crystal	space group	case	method	result	experiment
Ge1 Mg1 N2	#160	(0001) in-plane biaxial strain of +2.4%	PBEsol	lattice constant a 3.276 Å; lattice constant c 16.05 Å; density 4.172 g/cm³; mean distance to the nearest neighbour 1.895 Å; shortest distance from Ge to its first shell of neighbours 1.766 Å; longest distance from Ge to its first shell of neighbours 2.028 Å	unstrained Ge1 Mg1 N2 (Pna21): density = 4.41 g/cm³ (X-ray density, X-ray powder diffraction)
wurtzite ZnO	#186	under 2 GPa pressure	PBEsol	lattice constant a 3.223 Å; lattice constant c 5.202 Å; density 5.774 g/cm³; mean distance to the nearest neighbour 1.965 Å; shortest distance from Zn to its first shell of neighbours 1.965 Å; longest distance from Zn to its first shell of neighbours 1.972 Å	ZnO (P63mc) at ambient pressure: a = 3.25, c = 5.2 Å; ZnO (zincite, P63mc) at ambient pressure: density = 5.66 g/cm³ (293 K)
Al1 B1 P2	#156	uniaxially strained by +1.5% along [1-100]	PBEsol	lattice constant a 3.523 Å; lattice constant c 5.977 Å; density 2.602 g/cm³; mean distance to the nearest neighbour 2.082 Å; shortest distance from B to its first shell of neighbours 1.978 Å; longest distance from B to its first shell of neighbours 2.133 Å	-
2H-SnS2	#164	under 1.5 GPa pressure	PBE+D3(BJ)	lattice constant a 3.649 Å; lattice constant c 5.590 Å; density 4.709 g/cm³; mean distance to the nearest neighbour 2.573 Å; shortest distance from Sn to its first shell of neighbours 2.573 Å; longest distance from Sn to its first shell of neighbours 2.573 Å	SnS2 (CdI2 type, P-3m1) at ambient pressure: a = 3.639, c = 5.884 Å; SnS2 (berndtite, P-3m1) at ambient pressure: density = 4.5 g/cm³ (synthetic)
hexagonal VB2	-	-	PBEsol	lattice constant a 2.981 Å; lattice constant c 2.986 Å; density 5.242 g/cm³; mean distance to the nearest neighbour 1.907 Å; mean distance from V to its 12 nearest neighbours 2.279 Å	a = 3, c = 3.05 Å (AlB2 type, approximate), density = 5.1 g/cm³ (hexagonal, theoretical density)
Mg1 O3 Zn2	#119	-	PBEsol	lattice constant a 3.239 Å; lattice constant c 13.51 Å; density 4.759 g/cm³; mean distance to the nearest neighbour 1.970 Å; shortest distance from O to its first shell of neighbours 1.966 Å; longest distance from O to its first shell of neighbours 1.977 Å	-
matlockite-type CaFCl	-	under 6 GPa pressure	PBEsol	lattice constant a 3.754 Å; lattice constant c 6.531 Å; density 3.411 g/cm³; mean distance to the nearest neighbour 2.477 Å; shortest distance from Ca to its first shell of neighbours 2.290 Å; longest distance from Ca to its first shell of neighbours 2.290 Å	CaFCl (PbFCl type, P4/nmm) at ambient pressure: a = 3.9 Å
hcp Zr	-	-	PBEsol	lattice constant a 3.181 Å; lattice constant c 5.124 Å; density 6.745 g/cm³; mean distance to the nearest neighbour 3.152 Å	a = 3.23, c = 5.15 Å (cph), density = 6.49 g/cm³ (hcp, 298 K)
CaC2-I	-	uniaxially strained by +1% along [110]	r2SCAN	lattice constant a 3.888 Å; lattice constant c 6.402 Å; density 2.199 g/cm³; mean distance to the nearest neighbour 1.694 Å; shortest distance from Ca to its first shell of neighbours 2.574 Å; longest distance from Ca to its first shell of neighbours 2.836 Å	unstrained CaC2 (I, tetragonal, I4/mmm): a = 3.89, c = 6.38 Å; unstrained CaC2 (tetragonal, I4/mmm): density = 2.22 g/cm³ (298 K)
Na1 S2 Sc1	#166	-	PBEsol	lattice constant a 3.723 Å; lattice constant c 19.65 Å; density 2.790 g/cm³; mean distance to the nearest neighbour 2.642 Å; mean distance from Sc to its 6 nearest neighbours 2.576 Å	a = 3.751, c = 19.744 Å (α-NaFeO2 type)
rhombohedral LaAlO3	R-3c	at 3 GPa	r2SCAN	lattice constant a 5.338 Å; lattice constant c 13.04 Å; density 6.624 g/cm³; mean distance to the nearest neighbour 2.017 Å; shortest distance from Al to its first shell of neighbours 1.891 Å; longest distance from Al to its first shell of neighbours 1.891 Å	LaAlO3 (perovskite, R-3c) at ambient pressure: a = 3.791 Å (298 K, pseudo-cubic), density = 6.532 g/cm³ (from unit-cell volume)
Al2 Ga1 P2 Sb1	#156	uniaxially strained by +3% along [0001]	PBEsol	lattice constant a 3.993 Å; lattice constant c 10.16 Å; density 3.639 g/cm³; mean distance to the nearest neighbour 2.433 Å; shortest distance from P to its first shell of neighbours 2.386 Å; longest distance from P to its first shell of neighbours 2.431 Å	-